Within r²SCAN, an ordered alloy formed by replacing 1 out of every 16 Ru atoms with Be in ruthenium (Ru) [P63/mmc, No. 194] (P-6m2 Ru15Be cell, zero net charge, [0001] tensile loading, transverse and shear stresses relaxed) (remark: run without spin, though a magnetic state lies lower at the highest stress) is found to have a bond length d of the most stretched Ru–Ru pair at a tensile strain of 0% of 2.623 Å, a bond length d of the most stretched Ru–Ru pair at a tensile strain of 1% of 2.638 Å, a bond length d of the most stretched Ru–Ru pair at a tensile strain of 2.5% of 2.662 Å, a bond length d of the most stretched Ru–Ru pair at a tensile strain of 5% of 2.707 Å, a bond length d of the most stretched Ru–Ru pair at a tensile strain of 7.5% of 2.769 Å and a bond length d of the most stretched Ru–Ru pair at a tensile strain of 10% of 2.889 Å.